{"formula": "pristine (0001) facet of α-phase Al₂O₃", "case": "surface Al atom (bonded to 3 O, and to Cl of the adsorbate; 0.4 Å above the adsorbate-free surface's top heavy atom) beside intact adsorbed AlMe2Cl, coverage 0.73 per nm²", "xc": "PBEsol ΔSCF on r2SCAN+rVV10 geometries", "remark": "its lab check passed, but had no case like this", "core-level Al 2p3/2 binding-energy shift (relative to the substrate's own line) [eV]": 0.45}
{"formula": "bare RuAl(110) surface", "case": "surface Al atom (bonded to 6 Ru and 4 Al, and to Si of the adsorbate; 0.1 Å above the adsorbate-free surface's top heavy atom) beside intact adsorbed SiI4, coverage 1.00 per nm²", "xc": "RPBE ΔSCF on r2SCAN+rVV10 geometries", "remark": "its lab check passed, but had no case like this; at best metastable, as a reacted form is lower", "core-level Al 2p3/2 binding-energy shift (relative to the substrate's own line) [eV]": 0.29}